{"compound": "CuAgHgGeS3Te", "space_group": "P1", "method": "rVV10", "remark": "doubtful: it includes the strain energy of another functional's geometry", "formation energy referenced to the Cm phases of Ag2HgGeS3Te and Cu2HgGeS3Te [meV atom⁻¹]": -2.256}